Calculated properties

- PbAgLiN2 in P-4m2: SevenNet-l3i5 (machine-learned potential) (remark: without LO-TO splitting) ω_max(Γ) 499 cm^-1
- ZnCd2S2Te in P3m1, -0.75% [1-100] uniaxial strain: r²SCAN a 4.164 Å, cell parameter along the c axis 10.48 Å, density 5.059 g/cm3, average nearest-neighbor distance ⟨dNN⟩ 2.528 Å, minimum first-shell coordination distance d_min of S 2.477 Å, maximum first-shell S–neighbour separation r_max 2.557 Å
- In3KI4 in Cmmm: SevenNet-0 (machine-learned potential) isotropic shear modulus μ (Hill approximation) 2.81 GPa, Hill-averaged Young's modulus 7.94 GPa, VRH Poisson's ratio 0.412, longitudinal sound velocity vl (polycrystalline) 2.171 km/s, shear sound speed (polycrystalline) 0.842 km/s, Debye temperature from elastic wave velocities 78.95 K
- Rb2LiCdF6 in Fm-3m, -1% biaxial strain in the (001) plane: OFR2 calculated Eg 0.00 eV
- dimorphite (As4S3): N12 calculated minimum direct energy gap 2.102 eV
- B2SbAs in Cm, +2% [100] uniaxial strain: GLLB-SC calculated Eg 0.80 eV
- Sn3Ni2Co in P-3m1, at the lattice parameters of CoNi2Al3: PET-OMat-S (machine-learned potential) isotropic shear modulus μ (Hill approximation) 91.01 GPa, Hill-averaged Young's modulus 256.0 GPa, single-crystal elastic constant C11 599.8 GPa, single-crystal elastic constant C12 398.7 GPa, single-crystal elastic constant C13 371.3 GPa, single-crystal elastic constant C33 623.1 GPa
- C20H18 in C2, +1.2% biaxial strain in the (001) plane: LDA calculated Eg 2.95 eV
- B2NAs in P3m1: r²SCAN+rVV10 atomic volume 12.0 Å³ per atom
- TiMo2HfO8 in P2/m: r²SCAN average distance from the Mo site to its 6 nearest neighbors 2.022 Å
- Zn4CdS2Se3 in R3m: optPBE-vdW hole effective mass (harmonic mean over directions) 0.261 m0
- ordered ZnSe0.8Te0.2 in Immm: r²SCAN atomic volume 19.8 Å³ per atom
- μ-Co7Mo6: HSE formation energy per atom 0.13 eV per atom
- W3CrC2N2 in P-6m2: PBEsol+DMFT largest local d moment surviving at long times in the paramagnet 0.645 μ_B, maximum equal-time d-shell moment 2.035 μ_B, quasiparticle mass enhancement 1/Z 1.415
- ordered Si0.5Sn0.5 in I-4: GLLB-SC hole effective mass (harmonic mean over directions) 0.138 m0
- Ti3O in R32, on the lattice of Zr3O: PBEsol+DMFT calculated Eg 0.00 eV